crystal, symmetry, system, theory, remark, result
Al(iPr-amd)I2 adsorbed on Al/Cu-terminated η2-CuAl(001) (axes b < c < a), -, "iPr-amd: N,N'-diisopropylacetamidinate", RPBE//rev-vdW-DF2, "the same calculation in rev-vdW-DF2 missed its lab check; some starts fell apart, so it may be short-lived", "adsorption energy, with more negative values meaning stronger binding 0.07 eV; formation energy relative to Al(s), CH4(g), NH3(g), HI(g) and H2(g) 5.26 eV"
diffusion of the interstitial N along the Σ3 (112)[1-10] symmetric tilt grain boundary in L12 Al3Sc, -, -, PBEsol, not checked against measurements, segregation energy referenced to the identical defect in bulk Al3Sc (negative values favor segregation) -0.88 eV
tetragonal Al3Ru2, "I4/mmm, tetragonal", "Os diffusion by exchange with a vacancy, on Ru's site, paired with a vacancy of Ru, rich limits set by the pure elements or spontaneous vacancies, ignoring other compounds", r2SCAN, this method missed its lab check; an upper bound; diffusion in real samples may be far faster, diffusion activation energy at the equilibrium vacancy concentration under Ru-rich conditions 5.93 eV; diffusion activation energy at the equilibrium vacancy concentration under Al-rich conditions 4.02 eV
gaseous RuI(CO)4, -, name: tetracarbonyliodoruthenium, binary-encounter-Bethe (BEB) theory on G0W0 levels//ωB97X-D3(BJ), not checked against measurements, total electron-impact ionization cross section at 8 eV 0.0336 Å²; total electron-impact ionization cross section at 10 eV 0.742 Å²; total electron-impact ionization cross section at 12 eV 2.34 Å²; total electron-impact ionization cross section at 15 eV 4.74 Å²; total electron-impact ionization cross section at 20 eV 8.87 Å²; total electron-impact ionization cross section at 30 eV 15.7 Å²